Computed values

When a neutral missing gallium atom in CoGaMnNb in F-43m, #216 (supercell of 32 atoms) is calculated with PBEsol (remark: doubtful), the cell spin magnetic moment is 1.03 Bohr magnetons and the maximum site-projected spin moment is 0.172 Bohr magnetons.
We ran r2SCAN on a (101)-oriented slab of Mg₃Zr₄ (t_film ≈ 9 Å, surface ∥ parent {771}_cubic, outermost Mg → In) and found that its WF is 3.5 eV.
When zirconium incorporated on the tantalum sublattice in O₄TaV in I4₁md, #109 (1 in every 6 substituted) is calculated with r²SCAN+rVV10, the cell spin magnetic moment is 11 Bohr magnetons and the maximum site-projected spin moment is 1.626 Bohr magnetons.
When La₂Ni₃Si₂ (001) in C2/m, #12 (slab thickness = 17.8 Å) is calculated with r²SCAN+rVV10, the density of states within about 0.2 eV of the Fermi energy is 0.679 states/eV per atom.
When SnTi₂ in I4/mmm, #139 is calculated with vdW-DF2 (remark: doubtful: it includes the strain energy of another functional's geometry), the E_form is 0.0 eV atom⁻¹.
We ran HSE06 on Bi₂O₆S (001) in C2/c, #15 (slab thickness = 11.7 Å) and found that its calculated bandgap is 4.5 eV.
When GeTi₂ (10-10) in P-62m, #189 (slab thickness = 11.9 Å) is calculated with HSE06 (remark: doubtful: it includes the strain energy of another functional's geometry), the surface energy γ is 2.4 J/m^2.
When MoSiZr in Pnma, #62 is calculated with PBEsol, the average volume per atom is 17 Å³/atom.
When Bi₂O₂Se (100) in C2/c, #15 (slab thickness = 4.1 Å) is calculated with r2SCAN, the calculated minimum vertical band gap is 2.247 eV.
When P substituting for S in MgAg2GeS4 in I-4 (1 in 16) is calculated with HSE06, the calculated width of the largest electronic gap close to EF is 1.117 eV, the calculated gap between the highest occupied and lowest unoccupied levels is 1.027 eV, the cell spin magnetic moment is 1 Bohr magnetons and the maximum site-projected spin moment is 0.336 Bohr magnetons.
When a neutral missing hafnium atom in GaHfMgRh in F-43m, #216 (32-site supercell, all Δμ = 0 relative to the elemental phases) is calculated with r²SCAN+SOC (remark: doubtful: it includes the strain energy of another functional's geometry), the energy of formation is 1.4 eV.
We ran r2SCAN on Ti substituting for Mn (next to 4 Mn and 4 Sn) in Mn2CoSn in F-43m (1 in 16) (remark: doubtful: the run may have ended in a false, metastable or unconverged electronic or spin state) and found that its density of states within about 0.4 eV of the Fermi energy is 0.402 states/eV per atom, its spin polarization near the Fermi level is 0.30 %, its cell spin magnetic moment is 69 Bohr magnetons and its maximum site-projected spin moment is 3.923 Bohr magnetons.